First-principles data

Compound  Symmetry  Functional  Remark  Result  experiment
cubic Sr2ZrMnO6  Fm-3m  DD-PBE0  not the ground state  maximum spin magnetic moment on a single atom 2.806 μB  -
rhombohedral YZrSb2  R-3m  HSE06 hybrid DFT  -  volume 26.7 Å3/atom  -
monoclinic CsScTe2  C2/c  r2SCAN meta-GGA  -  electron effective mass m* 1.71 m₀  -
rhombohedral discandium carbide  R-3m  DFT-LDA  -  density of electronic states g(E) within roughly 0.2 eV on either side of the Fermi level 0.884 states/eV per atom; mean Fermi velocity ⟨vF⟩ 1.875 10⁵ m/s  -
monoclinic BaSiS3  C2/m  HSE06 hybrid DFT  -  S-site bond distance averaged over the first neighbor shell 2.118 Å  -
orthorhombic aluminum thiophosphate  P222  rev-vdW-DF2  -  relative energy vs. the I-4 polymorph 25.13 meV atom⁻¹  -
tetragonal K2LiScI2Br4  I4/m  r2SCAN meta-GGA  -  E_f -1.92 eV/atom  -
hexagonal YNbN2  P6_3/mmc  HSE06 hybrid DFT  -  calculated Eg 0.27 eV  -
gamma-gallium selenide  R3m  rev-vdW-DF2  without LO-TO splitting  highest-frequency Γ mode without LO–TO splitting 297 1/cm  highest zone-centre phonon 307.4 cm⁻¹ (γ, single crystal, 298 K, A1 mode, Raman scattering)
monoclinic ordered CuGa0.5Al0.5TeSe  C2  MACE-MPA-0 (machine-learned potential)  without LO-TO splitting  highest-frequency Γ mode without LO–TO splitting 299 1/cm  -
cubic Cu3PTe4  P-43m  optB86b-vdW  -  calculated Eg 0.00 eV  -
monoclinic La3Y3Bi3TeSe2  Cm  HSE06 hybrid DFT  -  density of electronic states g(E) within roughly 0.4 eV on either side of the Fermi level 0.382 states/eV per atom; ΔE_mix vs. R3m LaYBiTe and R3m LaYBiSe 7.548 meV atom⁻¹  -
hexagonal ordered Zn0.75Mg0.25  P6_3/mmc  r2SCAN+SOC  -  density of electronic states g(E) within roughly 0.2 eV on either side of the Fermi level 0.218 states/eV per atom  -
tetragonal Ag4CuAu3Bi4  I-42m  HSE06 hybrid DFT  -  volume 22.1 Å3/atom  -
MoIr2Zn  Cmmm  LDA (VWN)  -  density of electronic states g(E) within roughly 0.4 eV on either side of the Fermi level 0.540 states/eV per atom  -
tetragonal MoPt2Cu  P4/mmm  DFT-LDA  -  E_f -0.31 eV/atom  -